According to LAK on r²SCAN geometries, an O atom (bonded to 1 In and 2 Ga; to 2 In and 2 Ga without the defect; 3.22 Å from the defect) at interstitial H (charge -1; as a hydroxyl; nearest metals Ga at 2.4 Å, In at 2.8 Å, In at 3.0 Å, In at 3.2 Å and Ga at 3.2 Å) in amorphous oxide with a metal composition of In:Ga:Zn = 3:2:1 (remark: such values missed their lab check; a learned potential made the glass; it may ionize in a larger cell; metals trap two of the electrons, and in HSE06 such forms are almost never as stable as charge +1; includes a lasting rearrangement of the glass) has a nuclear quadrupole coupling constant C_Q of ¹⁷O of 4.50 MHz.
At the r²SCAN+rVV10 level, Cl adsorbed on clean Ru(10-10), coverage 6.5 nm⁻² (0.92 nm² cell) (remark: r2SCAN+rVV10's magnetism here may be an artefact) shows an initial mean Bader charge of surface Ru later bonded to 1 added Cl of -0.04 e, a ⟨q_Bader⟩ after modification, surface Ru coordinated by 1 added Cl of 0.14 e, an initial mean bond distance to back-bonded Ru neighbors, intact bonds, for surface Ru that takes up 1 added Cl of 2.635 angstrom and an average backbond length to Ru after the modification for surface Ru bound to 1 of the added Cl (intact backbonds only) of 2.642 angstrom.
At the r²SCAN on HSE06 geometries level, a Ta-for-Zr substitution complexed with an Al-for-Zr substitution in monoclinic zirconium(IV) oxide (charge +1, spin 1/2, about C1 symmetry, nucleus: Zr with 7 O at 2.04 to 2.36 Å, 2.36 Å from the atom with the most spin) (remark: a lower, rearranged state exists; the isotropic part lacks core polarization; in a test radical the isotropic part was over 25% off the all-electron value) shows an axial hyperfine parameter b of ⁹¹Zr (defined by A∥ = a + 2b) of 0.63 MHz.
At the LDA level, polar orthorhombic (Pca21) HfO2 with Al on 6.25% of the cation sites and W on 3.12% of the cation sites (stress-free, one quasi-random Hf29Al2WO64 cell, uniform polarization reversal with oxygen crossing the cation planes, through Pbcm) (remark: not checked against measurements) shows a ΔEsw (switching barrier) of 159.0 meV per formula unit, an energy difference between the reversed and initial states at fixed dopant positions of 10.5 meV per formula unit and a half of the polarisation reversal 2P_s along the c-axis of 72.8 μC/cm2.
At the PBEsol ΔSCF on r²SCAN geometries level, F on N's site next to Li on Ga's site in wurtzite GaN (space group P63mc) (charge 0, atom: N with 3 Ga at 1.88 to 1.90 Å and 1 Li at 1.97 Å, 2.0 Å from the defect) (remark: such values missed their lab check) shows a N 1s binding energy shift with respect to the pristine bulk of -1.01 eV.
At the r²SCAN-D4/SMD//B3LYP-D4 with no outer waters level, the aqueous conversion of [Pt(C2H6NO)(OH)3(H2O)] (octahedral, singlet, ligand bound by 1 alcohol O and 1 amine N) to [Pt(C2H7NO)(OH)4] (octahedral, singlet, ligand bound by 1 alcohol OH and 1 amine N, protonated at coordinated alcohol O) (balanced by liquid water; ligand, in any protonation state: ethanolamine) (remark: not checked against measurements) shows a Gibbs energy change under standard-state conditions at 25 °C of 11.0 kJ/mol.
According to r²SCAN+rVV10, the band of the S-H stretch of SH bonded to Zn (one mode per cell) at the reacting site before the step S-H* + HfCl4 → S-HfCl3* + HCl on zinc-blende ZnS(110), with one H2S for each top Zn, a third of them split into SH and H (1.2 nm² cell) has a band position (harmonic approximation) of 2642 cm⁻¹, a ν_anh (Morse estimate) of 2536 cm⁻¹ and an ω_harm (D in place of H) of 1896 cm⁻¹.
At the r²SCAN+rVV10 level, the band of the Si-O stretch of O bonded to Ru and Si (one mode per cell) at the reacting site after the step O-Ru(C5H5)* + H2O → O-Ru(OH)* + CpH (earlier: RuCp2 binds at O-H and loses Cp as CpH) on α-cristobalite SiO2(101) surface with 4.9 single silanol groups per nm² (1.6 nm² cell) (remark: the product may have lower forms) shows an average length of the stretching bonds of 1.603 angstrom, a k∥ (Cartesian, interatomic, along the bond) of 30.0 eV/Å² and a fraction of the band's vibrational character from the assigned motion of 63 %.
According to optB88-vdW on rev-vdW-DF2 geometries, an ordered monolayer of the thiol C6H5F9S (R-SH → RS* + ½ H2, R = 1H,1H,2H,2H-perfluorohexyl) on Ir(111) (clean surface) (2.62 molecules per nm², 1 per cell) (remark: this kind of calculation missed its lab check; such changes were mostly too negative; noisy by about 0.05 eV) has a ΔΦ of -0.49 eV.
At the r2SCAN level, O-substituted InN (P63mc, N-site dopant fraction 1.39%, dopant density 4.5×10²⁰ cm⁻³) (periodic array of neutral dopants, at the undoped r2SCAN lattice, no spin-orbit coupling) (remark: the same calculation in HSE06 missed its lab check) shows a rigid-band optical mass m*_opt along c of the undoped crystal at matched electron density of 0.314 m₀ and an optical effective mass perpendicular to the c axis (undoped host, rigid bands, same electron concentration) of 0.344 m₀.
At the RPBE on r²SCAN geometries level, a Hf-for-Si substitution in pentatitanium trisilicide (Ti5Si3) (space group P63/mcm, No. 193) (remark: not checked against measurements) shows a heat of solution of hafnium (references: bulk Hf and bulk Si) of 3.92 eV.
At the r²SCAN+rVV10 level, C2H4 adsorbate on hydroxylated monoclinic HfO2(-111) with surface densities of 2.3 nm⁻² terminal OH, 2.3 nm⁻² bridging OH and 2.3 nm⁻² H2O (coverage 0.76 per nm², intact) shows a deformation energy of the surface of 0.07 eV, an adsorbate deformation energy of 0.00 eV, an adsorbate-slab interaction energy, excluding deformation energies of -0.53 eV, a non-local van der Waals contribution to the adsorption energy of -0.22 eV, a change in zero-point vibrational energy on adsorption of 0.06 eV and a largest harmonic wavenumber of the adsorbed species of 3230 cm⁻¹.
At the r²SCAN ΔSCF on HSE06+D3(BJ) geometries level, an O atom (bonded to 4 Hf at 2.11 to 2.27 Å; 2.6 Å from the defect's centre; 5.0 Å into the amorphous HfO2 from the interface) at an O vacancy (charge 0; 6.4 Å into the amorphous HfO2 from the interface) in a stack of monolayer WSe2 capped with amorphous HfO2 (remark: atoms' shifts narrowly missed their lab check; one small model of the interface) shows an O 1s chemical shift relative to the same atom in the absence of the defect of -0.07 eV.
At the RPBE on r²SCAN geometries level, an added Bi atom in a-TiB2 (relaxed from the largest voids, mean over sites) (remark: not checked against measurements; a learned potential made the glass; the glass settled further at some sites; an estimate, as the glass settled further at some sites) shows a dissolution energy relative to bulk Bi of 2.77 eV.
According to G0W0@ωB97X-D3(BJ)//ωB97X-D3(BJ), gaseous Si(allyl)Me3 (name: (allyl)trimethylsilane) has an IE of occupied level 13, numbered from the top with degenerate levels merged of 18.4 eV.
At the optB88-vdW//rev-vdW-DF2 level, the reaction Al(CH3)3* → Al(CH3)2* + CH3* on Al/Co-terminated CoAl(110) precovered with 6.6 CH3 per nm² (0.91 nm² cell) (remark: this method puts whole depositions too far uphill; the layer rearranges into a higher form than its reference, and a lower one may exist; an adsorbed state may be short-lived) shows a ΔrE for separately adsorbed species of 0.29 eV.